First-principles data

With PBEsol, we obtain for yttrium at the barium position (Y_Ba) (site 2 of 2) in Ba3Hf2SnO9 (#123) (1 in every 6 substituted) a lattice constant a of 4.137 Å, a lattice constant c of 12.51 Å, a mean distance from the doped site to its 12 nearest neighbours of 2.821 Å and a change in volume per atom of 0.687 %. With PBEsol, we obtain for gallium at the germanium position (Ga_Ge) in GeSiO4 (#65) (1 in every 4 substituted) a lattice constant a of 6.070 Å, a lattice constant b of 6.182 Å, a lattice constant c of 2.791 Å, a mean distance from the doped site to its 6 nearest neighbours of 1.934 Å and a change in volume per atom of 1.209 %. Calculations on Cs2AgGaCl6 (P-3m1) with PBE yield a lattice constant a of 7.382 Å, a lattice constant c of 6.729 Å, a density of 3.431 g/cm³, a mean distance to the nearest neighbour of 2.708 Å and a shortest distance between two atoms of 2.419 Å. Calculations on 8H-zinc(II) sulfide with r²SCAN yield a lattice constant a of 3.809 Å and a lattice constant c of 24.90 Å. Experimentally, ZnS (P63mc) has a = 3.82, c = 24.96 Å (8H).